{"formula": "Rh2PtTi2Al2", "sg": "R3m, rhombohedral", "case": "(1,1) superlattice", "xc": "RPA@r²SCAN", "ΔHf [eV per atom]": -0.92}
{"formula": "GaSe", "case": "sheet", "xc": "rev-vdW-DF2", "ΔHf [eV per atom]": -0.54}
{"formula": "CuGeAsTe", "sg": "R3m, rhombohedral", "xc": "r2SCAN", "ΔHf [eV per atom]": -0.06}
{"formula": "ZrTl3Cd3", "sg": "R3m, rhombohedral", "case": "(2,2) superlattice", "xc": "r²SCAN-L", "remark": "doubtful: it includes the strain energy of another functional's geometry", "ΔHf [eV per atom]": 0.03}
{"formula": "TaMoRu2Si2", "sg": "Pmm2", "case": "2 + 2 superlattice", "xc": "r2SCAN", "ΔHf [eV per atom]": -0.44}
{"formula": "Mg2Cd2SSe3", "sg": "Cm, monoclinic", "xc": "HSE06", "ΔHf [eV per atom]": -1.10}
{"formula": "CoSnPb", "sg": "P4/nbm", "case": "2 + 2 superlattice", "xc": "HSE06", "remark": "doubtful: it includes the strain energy of another functional's geometry", "ΔHf [eV per atom]": 0.37}
{"formula": "HfTiZr2Ta4Ge4", "sg": "P4mm", "case": "1 + 1 superlattice", "xc": "LDA", "remark": "doubtful: it includes the strain energy of another functional's geometry", "ΔHf [eV per atom]": -0.62}
{"formula": "CV2", "sg": "P-3m1, trigonal", "xc": "RPA@r²SCAN", "ΔHf [eV per atom]": -0.50, "measured": "CV2 (phase not stated): formation enthalpy = -147.4 kJ/mol, or -0.5092 eV/atom"}
{"formula": "RbScS2", "sg": "R3m, rhombohedral", "xc": "r2SCAN", "ΔHf [eV per atom]": -2.01}
{"formula": "NaAgCd2In2S6", "sg": "Pc", "case": "2 + 2 superlattice", "xc": "LAK", "remark": "doubtful: it includes the strain energy of another functional's geometry", "ΔHf [eV per atom]": -0.93}
{"formula": "YLuAg2Te4", "sg": "P-3m1, trigonal", "case": "(1,1) superlattice", "xc": "optB88-vdW", "remark": "doubtful: it includes the strain energy of another functional's geometry", "ΔHf [eV per atom]": -0.90}
{"formula": "MgCo2Zn3SnSi", "sg": "P3m1", "case": "1 + 1 superlattice", "xc": "PBEsol", "ΔHf [eV per atom]": -0.13}
{"formula": "InSnBi", "sg": "P3m1, trigonal", "xc": "optB86b-vdW", "remark": "doubtful: it includes the strain energy of another functional's geometry", "ΔHf [eV per atom]": 0.03}
{"formula": "NiAs-type AlAs", "sg": "P63/mmc", "xc": "LAK", "ΔHf [eV per atom]": -0.16, "measured": "AlAs (F-43m): formation enthalpy = -27.8 kcal/mol (298 K)"}
{"formula": "RbGdSeS", "sg": "P2/m, monoclinic", "xc": "PBEsol", "ΔHf [eV per atom]": -1.82}
{"formula": "LaGdTa2O8", "sg": "P-1, triclinic", "case": "(2,2) superlattice", "xc": "MACE-MPA-0 (machine-learned potential)", "ΔHf [eV per atom]": -3.42}
{"formula": "Sr3Ca3SeTeS4", "sg": "C2, monoclinic", "case": "(2,2) superlattice", "xc": "PET-OMat-S (machine-learned potential)", "ΔHf [eV per atom]": -2.02}
{"formula": "Ta8MnFeP2", "sg": "P422, tetragonal", "case": "(1,1) superlattice", "xc": "MS0", "remark": "doubtful: it includes the strain energy of another functional's geometry", "ΔHf [eV per atom]": -0.31}
{"formula": "Zr2WSiGe", "sg": "Pmc21, orthorhombic", "case": "(2,2) superlattice", "xc": "TPSS", "remark": "doubtful: it includes the strain energy of another functional's geometry", "ΔHf [eV per atom]": -0.73}
{"formula": "Ir2SiGeP2", "sg": "Pm, monoclinic", "case": "(1,1) superlattice", "xc": "WC", "ΔHf [eV per atom]": -0.58}
{"formula": "cubic inverse perovskite Sr3SiO", "xc": "r2SCAN", "ΔHf [eV per atom]": -1.48}
{"formula": "Ti2Pt3", "sg": "Cmcm, orthorhombic", "xc": "PBEsol", "ΔHf [eV per atom]": -0.94}
{"formula": "TiIrRh", "sg": "P2/m, monoclinic", "case": "(1,1) superlattice", "xc": "vdW-DF2", "remark": "doubtful: it includes the strain energy of another functional's geometry", "ΔHf [eV per atom]": -0.63}